Hg2Cd4TeSSe4 in Cm, #8 by optB86b-vdW (remark: doubtful: it includes the strain energy of another functional's geometry) -> mixing enthalpy with respect to P3m1 HgCd2SSe2 and P3m1 HgCd2TeSe2 0.586 meV per atom